1. tetragonal Li$_{2}$SrTiO$_{4}$ (I$\bar{4}$2m, no. 121): Boltzmann equation in r2SCAN off-diagonal fraction κ$_{OD}$/κ$_{L}$ at 300 K (BTE, r2SCAN) 7 %, orientationally averaged κ$_{lat}$ at 300 K from r2SCAN 4.9 W/m-K, max-to-min anisotropy ratio of the phonon thermal conductivity at 300 K from r²SCAN BTE calculations 1.05, smallest principal value of the lattice thermal conductivity tensor at 300 K from the Boltzmann transport equation with r²SCAN 4.76 W/m-K, average phonon linewidth-to-frequency ratio at 300 K from the Boltzmann transport equation with r2SCAN 2.4 %
2. tetragonal K$_{3}$BaMgSi (P4/nmm, no. 129): a learned potential, on slabs that it relaxed and DFT didn't Wulff-averaged surface energy from slabs optimized by a machine learning interatomic potential without DFT relaxation 0.24 J/m², Wulff area fraction of the main facet family from slabs relaxed with a machine-learning potential but not with DFT 51 %, equilibrium crystal shape (ECS) flatness (slabs relaxed by ML potential, not DFT) 2.23, Wulff shape elongation (MLIP-relaxed slabs, no DFT relaxation) 1, Wulff particle sphericity Ψ (surface slabs relaxed by a machine-learning force field, not DFT) 0.82
3. orthorhombic Ag$_{2}$GeS$_{3}$ (Cmc2$_{1}$, no. 36): r2SCAN, of the electrons alone, at long wavelengths optical birefringence 0.148, n 2.689
4. orthorhombic Cs$_{2}$AgI$_{5}$ (Pmm2, no. 25): r2SCAN+rVV10 crystallographic density D$_{x}$ 4.74 g/cc, decomposition energy (negative if stable) 52 meV per atom, atomization energy per atom 2.45 eV atom⁻¹